According to DD-r2SCAN, the Si_La-Oᵢ complex in hexagonal La₂O₃ (P3̄m1, trigonal) (charge-state-specific ground-state geometry) (remark: the pair may not be bound; not checked against measurements) has a V_rel (q = +1, EF = VBM) of 10.3 Å3, a relaxation volume of the defect with charge +1, electron chemical potential at the CBM of 10.8 Å3, a rate of change of the formation energy with equibiaxial tensile strain in (001), charge +1, Fermi level at the top of the valence band of 209 meV/%, a strain derivative of the defect formation energy for uniaxial stress along [100] (tensile strain positive), charge state +1, EF at the VBM, minimum over defect orientations of -26 meV/% and a max. dE_f/dε over orientations (uniaxial stress ∥ [100], tensile ε > 0, q = +1, EF = E_VBM) of 74 meV/%.
According to rev-vdW-DF2, Ru(CH3)Cp(CO)2 adsorbed on Ru(0001) (remark: this method missed its lab check on binding energies) has a harmonic free energy of adsorption at 10 Pa and 200 °C of -1.37 eV, a harmonic free energy of adsorption at 10 Pa and 300 °C of -1.06 eV and a harmonic free energy of adsorption at 10 Pa and 400 °C of -0.76 eV.
At the HISS level, the N_O defect in a-In-Ga-Zn-O with a cation ratio of In:Ga:Zn = 3:2:1 (parent site O, CN = 4: Ga (1.97 Å), In (2.12, 2.19, 2.22 Å)) (remark: a learned potential made the glass; not checked against measurements, and a related check on crystals missed; one site in one model) shows a reaction energy Er for occupying the vacant O site from ½N₂ (charge state going from 0 to -1, electron chemical potential at the CBM, negative if downhill) of -0.41 eV and a reaction energy Er for occupying the vacant O site from ½N₂ (charge state going from +2 to -1, electron chemical potential at the CBM, negative if downhill) of -0.80 eV.
At the HSE06 on r2SCAN geometries level, an O atom (bonded to 1 In and 3 Zn at 1.89 to 2.29 Å) in InGaZnO₄ (amorphous) (melt-quench model no. 3, without defects) (remark: such values missed their lab check; a learned potential made the glass) shows an electric quadrupole coupling constant C_Q of the O-17 nucleus of 1.47 MHz.
According to r2SCAN meta-GGA, C54 TiGe₂ (lattice parameters ordered a < b < c) (remark: not checked against measurements) has a ħ²ω_p² (Drude, E ∥ a) of 26.6 eV², a ħ²ω_p² (Drude, E ∥ b) of 25.1 eV² and a square of the intraband plasma energy along the c axis of 24.2 eV².
At the r2SCAN with a full core hole level, an O atom (neighbours Ga at 1.88 Å (which has 4 O), In at 2.10 Å (4 O), In at 2.12 Å (5 O); 2.56 Å from the defect) at an O vacancy (charge +2; the missing O was bonded to 3 In; nearest metals In at 2.6 Å, In at 2.6 Å, In at 2.7 Å, In at 3.1 Å and In at 3.5 Å) in amorphous multicomponent oxide with In, Ga and Zn cations in a mole ratio of 3:1:1 (remark: such values missed their lab check; a learned potential made the glass) shows an O K-edge XAS onset shift vs. the same atom in the defect-free structure of -0.16 eV and an O K-edge NEXAFS centroid shift referenced to the same atom without the defect of -0.21 eV.
According to HSE06 ΔSCF on r2SCAN+rVV10 geometries, a Zr atom (bonded to 4 Cl, and to 2 Si of the surface) of intact adsorbed ZrCl4 on bare Si(100) p(2×2) surface with tilted dimers (θ = 0.85 nm⁻²) (remark: its lab check passed, but had no case like this; partly dissociated, with a bond stretched by over 18%; its calibration, in a metal, may not carry over; at best metastable, as a reacted form is lower; less sure, as electrons probably drifted into a level that the hole pulls down; less sure for a transition metal in a compound) has a Zr 3d5/2 core-level binding energy (CLBE, from the surface's pre-adsorption vacuum level, aligned to one measured peak) of 185.76 eV.
According to HSE06+rVV10 on r2SCAN+rVV10 geometries, one V atom on free-standing monolayer 1H-MoS2 with one Mo vacancy (remark: not checked against measurements; leaving the opening costs more) has a cross-layer diffusion barrier from the global-minimum site of 5.79 eV.
According to r2SCAN+rVV10, a tetragonal P4mm PbTiO₃(001) ferroelectric capacitor with Pt(001) electrodes under short-circuit boundary conditions (25 cation planes thick, ending in PbO, fcc Pt strained to fit the film, abrupt single-domain model, at the interface that the polarization points toward) (remark: not checked against measurements) has an areal density of Pb(film)–Pt(electrode) contacts of 6.6 per nm², a minimum distance between Pb in the film and Pt in the electrode of 2.66 Å and an avg. contact length, film Pb to electrode Pt of 2.66 Å.
At the RPBE ΔSCF on r2SCAN+rVV10 geometries level, an N atom (bonded to C and N, and to Ti of the surface) of intact adsorbed 1,2,4-triazole on TiN(100) (clean surface) (θ = 0.86 nm⁻²) (remark: its lab check passed, but had no case like this) shows a N 1s binding energy (referenced to the Fermi level, calibrated to one measured line) of 400.30 eV and a ΔEB(N 1s) relative to the substrate line of 3.08 eV.
According to HSE06 at r2SCAN's lattice, the Hᵢ-Oᵢ complex in alpha-quartz SiO₂ (charge state 0, C1 symmetry) has a H...O separation between the hydrogen of the defect and the closest acceptor it points towards of 1.866 Å and an oxygen–hydrogen bond distance in the defect center of 0.976 Å.
At the r2SCAN meta-GGA level, a peroxy linkage formed by self-trapped holes (charge state +2) in an amorphous oxide of Ga and Zn in the atomic ratio 5:1 (located within a few Å of an O atom contributing to the VBM, whose bonds were originally 1.81 Å to Ga and 1.88 and 1.96 Å to Zn, εF at the CBM, relative to the defect-free host) (remark: a learned potential made the glass; not checked against measurements, and a related check on crystals missed; one site in one model; the holes would rather be in the valence band) shows an E^f (q = +2) of 4.97 eV.
At the r2SCAN-D4//ωB97X-D3(BJ) level, the SiFCl + F⁺ + 2e⁻ channel in the electron ionization of gas-phase SiF₂Cl (remark: not checked against measurements) shows a thermodynamic threshold (T = 0 K) of 22.38 eV.
At the harmonic transition-state theory on optB88-vdW//rev-vdW-DF2 level, the surface reaction SiH₄* + I* → SiH₃* + HI* on the Si-terminated TaSi₂(101̄2) surface (remark: the same calculation in rev-vdW-DF2 missed its lab check on barriers; the barrier may be far too high, as the path may not begin at the reactant's lowest pose) shows a log10 of the reverse rate coefficient in s⁻¹ per surface site at 300 °C, for unit coverages of the reacting species of 9.3.
At the PBE0-D3(BJ) level, the gas-phase reaction AsCl2(NCO) → AsCl2 + NCO (remark: not checked against measurements) shows a bond-breaking enthalpy at 298 K of 312.8 kJ mol⁻¹ and a ΔS(298 K, 1 bar) for the reaction of 160 J/(mol K).
According to a mean-field microkinetic model on rev-vdW-DF2 (worse than guessing on published processes), thermal ALD of Rh on Rh(111) using Rh(EtCp)(COD) followed by CH₃CH(CH₃)OH (doses: 10 Pa for 2 s then 100 Pa for 10 s, with 5 s purges, cod: 1,5-cyclooctadiene) (remark: this model missed its lab check; the model has no sink for the precursor's carbon, so any that stays limits growth; no growth of Rh, with solid C favoured; that may be false, as this functional puts deposition too far uphill) has a net GPC (Rh, 100 °C) of 0.00 atoms/nm², a net GPC (Rh, 200 °C) of 0.00 atoms/nm², a net GPC (Rh, 300 °C) of 0.00 atoms/nm² and a net GPC (Rh, 400 °C) of 0.00 atoms/nm².
According to DFT (PBEsol), the open [112̄] step on the (111) surface of NiSi₂ (fluorite structure, unreconstructed, full Si-Ni-Si trilayer termination, single-layer step on vicinal (132), terrace width 7.6 Å, second most stable edge in PBEsol at midpoint chemical potentials, lowest-coordinated edge atom 5-fold Si, 1 excess Si per period relative to bulk and terraces) (remark: such dipoles came out smaller than the few measured ones) has a step dipole moment per repeat unit (positive when it reduces the work function) of -0.279 D.
At the rev-vdW-DF2 level, the dissociation step *Mo(CO)₅ → *Mo(CO)₄ + *CO on the (111) facet of Mo (remark: this method puts whole depositions too far uphill) shows a reaction energy at infinite separation of the adsorbed species of -0.93 eV.
At the r2SCAN + defect scattering theory level, the Vac_Al defect in Al₆Re (Cmcm, orthorhombic) (Al(8g) site) (remark: not checked against measurements; only the initial slope, as a whole at.% may add far less; may not be converged with the cell's size) shows a Δρ0,avg/c in the dilute limit of 46.5 μΩ cm per at.%, an a-axis residual resistivity per atomic percent in the dilute limit of 75.2 μΩ cm per at.%, a Δρ0,b/c in the dilute limit of 34.9 μΩ cm per at.% and a specific residual resistivity along the c axis (dilute limit) of 29.4 μΩ cm per at.%.
According to r2SCAN meta-GGA, the 90 O atoms in amorphous multicomponent oxide with In, Ga and Zn cations in a mole ratio of 5:1:6 (melt-quench model no. 4, without defects) (remark: not checked against measurements; a learned potential made the glass) has an initial-state O 1s BE shift vs. the overall O mean, averaged over the 4 atoms with 2 In and 1 Ga nearest neighbors of -0.05 eV, a mean O 1s core-level binding-energy shift for the 10 sites with 2 In, 1 Ga and 1 Zn nearest neighbors (initial state, relative to the mean of all O sites) of 0.36 eV, an initial-state O 1s BE shift vs. the overall O mean, averaged over the 7 atoms with 2 In and 1 Zn nearest neighbors of -0.39 eV, an initial-state O 1s BE shift vs. the overall O mean, averaged over the 22 atoms with 2 In and 2 Zn nearest neighbors of 0.03 eV, an average initial-state chemical shift in O 1s binding energy for the 3 sites that are 3-fold coordinated by indium, referenced to the mean over all oxygen sites of -0.10 eV and an initial-state O 1s BE shift vs. the overall O mean, averaged over the 7 atoms with 3 In and 1 Zn nearest neighbors of -0.10 eV.
According to r2SCAN meta-GGA, Gd-doped polar orthorhombic Hf₀.₅Zr₀.₅O₂ (Pca2₁) with Gd on 6.25% of cation sites and charge-compensating vacancies on 1.56% of O sites (unstressed, disorder represented by a single Hf₁₅Zr₁₅Gd₂O₆₃ quasirandom cell) (remark: not checked against measurements; 4f levels left out) has a calculated electronic band gap (counting any defect levels) of 3.84 eV.
According to r2SCAN meta-GGA, a free-standing 1.11 nm thick (0001) film of MoP (P-6m2) (7 atomic layers, both faces Mo-terminated) (remark: not checked against measurements) has an energy per atom relative to the bulk crystal at 0 K (excess atoms referenced to Mo metal) of 0.543 eV/atom and a surface energy per nominal area at 0 K (excess atoms referenced to Mo metal) of 3.36 J m⁻².
At the harmonic transition-state theory on optB88-vdW//rev-vdW-DF2 level, the reaction Mo((CH3)3CN)2(N(CH3)2)N* → Mo((CH3)3CN)2N* + N(CH3)2* on Mo/N-terminated β-Mo2N(001) (remark: the same calculation in rev-vdW-DF2 missed its lab check on barriers; the program warned about an electronic state) shows a 200 °C forward rate constant, log10(k/s⁻¹) of 6.0, a 300 °C forward rate constant, log10(k/s⁻¹) of 7.3, a 400 °C forward rate constant, log10(k/s⁻¹) of 8.2 and a log10 of the reverse rate coefficient in s⁻¹ per surface site at 300 °C, for unit coverages of the reacting species of 10.6.
According to r2SCAN meta-GGA, wurtzite-type Al₀.₇₅Sc₀.₂₅N with lanthanum substituted on 16.7% of the cation sites ((0001) monodomain film, in-plane biaxial strain +3%, a single quasi-random Al₂₈Sc₁₂La₈N₄₈ configuration) (remark: not checked against measurements) has an e33 of 2.49 C/m2, an e31 of -0.55 C/m2, an e15 of -0.32 C/m2 and an e31,f of -2.09 C/m2.